When interstitial H next to interstitial H in α-SnO (P4/nmm) (charge +2, C1 symmetry) is calculated with PBEsol at r2SCAN's lattice (remark: the structure may be metastable in r2SCAN), the d_min(H–O) at the defect is 0.998 angstrom and the 2nd shortest H–O bond length at the defect is 1.003 angstrom. When the reaction CH3OH* → CH3* + OH* on Mo(321) precovered with 1.8 acac per nm² (1.67 nm² cell, acac: acetylacetonate) is calculated with rev-vdW-DF2 (remark: this method missed its lab check on clean surfaces' barriers; the layer has a lower arrangement that the search missed; the program warned about an electronic state; the clean surface's cell may differ in width), the TS energy shift, covered minus clean surface, gas-referenced is 0.01 eV. We ran HSE06 on r2SCAN geometries on an O atom (bonded to 1 Ga and 2 Zn; 3.18 Å from the defect) at an O vacancy holding two H (charge +2; as one H on metal and a hydroxyl; the missing O was bonded to 4 Zn; nearest metals Zn at 1.9 Å, Zn at 1.9 Å, Zn at 2.3 Å, Zn at 2.9 Å and Zn at 3.1 Å) in amorphous gallium-zinc oxide (1:5 Ga:Zn) (remark: such values missed their lab check; a learned potential made the glass) and found that its nuclear quadrupole coupling constant C_Q of ¹⁷O is 4.64 MHz. We ran HSE06 on interstitial H (charge 0; as H on metal; nearest metals Zn at 1.9 Å, In at 2.0 Å, Ga at 2.6 Å, In at 2.9 Å and Zn at 3.0 Å) in amorphous phase of In-Ga-Zn-O with 3:1:2 cation stoichiometry (remark: not checked against measurements; a learned potential made the glass; the structure isn't a minimum in HSE06) and found that its negative-U indicator E(q) − [E(q+1) + E(q−1)]/2, positive if this form is never stable, counting only the hydride at -1 is 2.46 eV. We ran r2SCAN-D4//ωB97X-D3(BJ) on the gas-phase dissociative ionization e⁻ + YCl2(NHtBu) → YCl2⁺ + NHtBu + 2 e⁻ (remark: not checked against measurements) and found that its 0 K thermochemical threshold energy is 10.46 eV. We ran LAK on r2SCAN geometries on a Ga atom (bonded to 4 O; 3.65 Å from the defect) at interstitial H (charge -1; as a hydroxyl; nearest metals Ga at 2.3 Å, Zn at 2.4 Å, Zn at 2.5 Å, Zn at 2.6 Å and In at 2.6 Å) in amorphous InGaZnO4 (cooled at 3 K/ps) (remark: such values missed their lab check; a learned potential made the glass; it may ionize in a larger cell; metals trap two of the electrons, and in HSE06 such forms are almost never as stable as charge +1) and found that its C_Q (e²qQ/h) of ⁷¹Ga is 10.9 MHz. When an O atom (neighbours Ga at 1.84 Å (which has 4 O), Ga at 1.95 Å (3 O), Zn at 2.03 Å (4 O), Zn at 2.38 Å (5 O); 3.26 Å from the defect) at an O vacancy (charge 0; the missing O was bonded to 2 Ga and 1 Zn; nearest metals Ga at 1.5 Å, Ga at 1.5 Å, Zn at 2.3 Å, Ga at 2.9 Å and Ga at 3.3 Å) in amorphous gallium-zinc oxide (2:1 Ga:Zn) is calculated with LAK on r2SCAN geometries (remark: such values missed their lab check; a learned potential made the glass), the nuclear quadrupole coupling constant C_Q of ¹⁷O is -3.46 MHz and the electric field gradient asymmetry parameter is 0.80. When a C atom (in C4H10Al; bonded to 2 H, C and Al; one of 2 alike) of reacted AlEt3 (split into C4H10Al (on Ge) and C2H5 (on Ge)) on bare Ge(100), with buckled dimers (p(2×2)) (coverage 0.78 per nm²) is calculated with r2SCAN ΔSCF on r2SCAN+rVV10 geometries (remark: its lab check passed, but had no case like this; other products may be lower), the EB(C 1s) (adsorbate-free surface E_vac = 0, calibrated to one experimental line) is 288.39 eV. We ran rev-vdW-DF2//r2SCAN+rVV10 on the reaction Zr(CH3COO)4* → Zr vacancy + Zr(CH3COO)4(g) at a top Zr atom (originally bonded to 6 F) on (100) face of β-ZrF4 (cell area 1.54 nm²) (remark: not checked against measurements; a state may be metastable) and found that its desorption energy of the volatile etch product is 3.30 eV. When a C atom (bonded to 3 H and Si; one of 3 alike) of intact adsorbed trimethyl(pyrrolidino)silane on hydroxylated anatase TiO2(001) at a terminal OH coverage of 4.7 nm⁻² (coverage = 0.78/nm2) is calculated with HSE06 ΔSCF on r2SCAN+rVV10 geometries (remark: not checked against measurements; the real surface's full reconstruction is left out; at best metastable, as a reacted form is lower), the core-level C 1s binding-energy shift (relative to C bonded to 3 H and Si in gaseous SiMe3(NC4H8)) is -0.17 eV. We ran DD-PBE0 on HSE06 geometries on a defect pair of aluminum-site hafnium and a vacant nitrogen site (HfAl–VN) in wurtzite AlN (P63mc) (spin-1/2 center with charge -1 and roughly C1 symmetry) and found that its combined contribution of all aluminum atoms to the net spin magnetisation is 0.43 electrons, its combined contribution of all hafnium atoms to the net spin magnetisation is 0.33 electrons and its combined contribution of all nitrogen atoms to the net spin magnetisation is 0.24 electrons. When the etch step (*N)2(*NH)SiF + H2O(g) → (*N)(*NH)SiF(OH) + *NH (H2O breaking the Si-N back bond (to *N)) on amorphous Si3N4 with 4.3 F and 4.3 NH per nm² (at the Si that starts bonded to F at 1.59, N at 1.69, N at 1.80 and N at 1.84 Å, whose 1.84 Å bond breaks, 1.16 nm² cell) is calculated with r2SCAN+rVV10 (remark: its edge-sharing tetrahedra may be unusually reactive; one patch of a glass that a learned potential made; one site of one small amorphous model; the surface is metastable, as it has a lower form), the length of the newly formed Si–O bond in the product is 1.63 angstrom and the length of the newly formed N–H bond in the product is 1.02 angstrom. When Al(CH3)3 on Al/Sc-terminated Al3Sc(111) with 8.6 preadsorbed CH3 per nm² (A = 1.16 nm²) is calculated with r2SCAN+rVV10//rev-vdW-DF2 (remark: the same calculation in rev-vdW-DF2 missed its lab check on clean surfaces; it binds differently on the clean surface), the shift in adsorption energy vs. the clean surface (positive if weaker) is 0.51 eV. When the N2H4/Rh(100) adsorption system is calculated with r2SCAN+rVV10//rev-vdW-DF2 (remark: the same calculation in rev-vdW-DF2 missed its lab check on binding energies), the ΔG_ads (harmonic approximation, 200 °C, 10 Pa) is -0.60 eV, the ΔG_ads (harmonic approximation, 300 °C, 10 Pa) is -0.34 eV and the ΔG_ads (harmonic approximation, 400 °C, 10 Pa) is -0.09 eV. When the reaction H2* → 2 H* on Al-terminated θ-CuAl2(001) precovered with 21.9 H per nm² (A = 1.46 nm²) is calculated with r2SCAN+rVV10//rev-vdW-DF2 (remark: the same calculation in rev-vdW-DF2 missed its lab check on clean surfaces' barriers; a stray imaginary mode, so a lower structure may lie near; the surface itself rearranges; the layer rearranges into a higher form than its reference, and a lower one may exist), the activation energy from the adsorbed reactant is 1.11 eV. We ran PBEsol on Cu2Lu (Imma) (remark: not checked against measurements) and found that its Sharvin conductance per unit area through the (001) plane is 0.527 ×10¹⁵ S/m², its Sharvin conductance per unit area through the (100) plane is 0.749 ×10¹⁵ S/m², its Sharvin conductance per unit area through the (010) plane is 0.519 ×10¹⁵ S/m², its Sharvin conductance per unit area through the (110) plane is 0.740 ×10¹⁵ S/m², its Sharvin conductance per unit area through the (101) plane is 0.706 ×10¹⁵ S/m² and its Sharvin conductance per unit area through the (011) plane is 0.526 ×10¹⁵ S/m². When an In atom (with a share of the trapped electrons; neighbours O at 2.21, 2.22, 2.24 and 2.29 Å; nearest metal Ga at 2.71 Å; 1.19 Å from the defect) at an O vacancy (charge 0; the missing O was bonded to 1 In and 2 Ga; nearest metals In at 1.2 Å, Ga at 1.6 Å, Ga at 3.2 Å, Ga at 3.3 Å and Ga at 3.4 Å) in amorphous In-Ga-Zn oxide (In:Ga:Zn = 1:4:1) is calculated with r2SCAN ΔSCF (remark: not checked against measurements; a learned potential made the glass; includes a lasting rearrangement of the glass), the In 3d XPS binding energy shift vs. the mean over In atoms in the defect-free film is -0.36 eV. We ran r2SCAN on r2SCAN+rVV10 geometries on a surface Ta atom (bonded to 10 Ta, and to O of the adsorbate; level with the adsorbate-free surface's top heavy atom; one of 2 alike) beside intact adsorbed acetic acid on clean Ta(110) surface (coverage = 0.81/nm2) (remark: at best metastable, as a reacted form is lower) and found that its Bader atomic charge q(Ta) in the electronic ground state is 0.24 e and its Bader charge on Ta in the core-hole state, including the charge of the hole is -0.45 e. When aluminum-site beryllium (BeAl) in α-Al2O3 (R-3c) (q = +1, S = 1, approximate C1 symmetry) is calculated with HSE06, the combined contribution of all aluminum atoms to the net spin magnetisation is -0.04 electrons, the combined contribution of all beryllium atoms to the net spin magnetisation is 0.00 electrons and the combined contribution of all oxygen atoms to the net spin magnetisation is 2.04 electrons. We ran r2SCAN on an O atom (bonded to 2 In and 2 Zn; 2.98 Å from the defect) at an O vacancy (charge +2; the missing O was bonded to 2 In and 2 Zn; nearest metals In at 2.1 Å, In at 2.2 Å, Zn at 2.4 Å, Zn at 2.7 Å and Zn at 3.3 Å) in amorphous indium-zinc oxide (1:1 In:Zn) (remark: such values missed their lab check; a learned potential made the glass) and found that its nuclear quadrupole coupling constant C_Q of ¹⁷O is 2.15 MHz and its electric field gradient asymmetry parameter is 0.79. When a silver interstitial (Ag_i) in α-As2Te3 (C2/m) is calculated with DD-RSH-CAM (remark: a lower state may be missing; a further charge may be stable; this method missed its lab check), the highest stable charge state is 1 e and the lowest thermodynamically stable charge state is 0.00 e. We ran PBEsol on BAs (F-43m) (under a constant hydrostatic pressure of 8 GPa, in tension along [111], other stresses relaxed, stress and strain counted from the hydrostatic state) (remark: not checked against measurements) and found that its ideal tensile strength (first maximum of the true stress) is 38.5 GPa and its engineering tensile strain at peak stress is 17.5 %. We ran optB88-vdW//rev-vdW-DF2 on the CH2C(O)CHC(CH2)O/Ir(100) adsorption system (remark: the same calculation in rev-vdW-DF2 missed its lab check) and found that its formation energy (gas-phase references: CH4, H2O, H2) is 3.80 eV. When a Ga atom (bonded to 4 O; 3.19 Å from the defect) at interstitial H (charge -1; as H on metal; nearest metals Zn at 1.7 Å, Ga at 1.8 Å, Zn at 3.1 Å, Zn at 3.2 Å and Ga at 3.2 Å) in amorphous gallium-zinc oxide (1:1 Ga:Zn) is calculated with r2SCAN (remark: such values missed their lab check; a learned potential made the glass; usually not the lowest form at this charge), the C_Q (e²qQ/h) of ⁷¹Ga is 17.2 MHz and the electric field gradient asymmetry parameter is 0.42.